DFT results

| formula | symmetry | system | theory | remark | surface energy per unit area [J/m²] |
|---|---|---|---|---|---|
| GaBiO3 | R3m, no. 160 | (10-10) face | r2SCAN | - | 0.94 |
| CaRuO4 | Pbcn | (111) surface | r2SCAN | - | 0.47 |
| CoNb4Si | P4/mcc, no. 124 | (2 1 0) face, NM calculation | PBEsol | - | 2.92 |
| InAgBa2O4 | P4/mmm, no. 123 | (1 1 0) face | r2SCAN | may be polar | 1.23 |
| W11Al4 | P-1 | (100) surface | r2SCAN | - | 2.84 |
| BiSr2 | I4/mmm, no. 139 | (1 1 2) face | r2SCAN | - | 0.52 |
| Zr4PtAl | I422 | (310) surface | r2SCAN | - | 1.83 |
| Ti3IrO | Cmcm | (131) surface | r2SCAN | - | 2.06 |
| NaIrSe2 | R-3m | (10-14) surface | r2SCAN+rVV10 | - | 0.77 |
| Y5Si3N9 | Cmce, no. 64 | (1 1 0) face | r2SCAN | - | 1.60 |
| KHoC2O6 | C2/c, no. 15 | (1 0 -1) face | r2SCAN | - | 0.54 |
| CdRbGe | P21/c, no. 14 | (0 1 1) face | r2SCAN | - | 0.30 |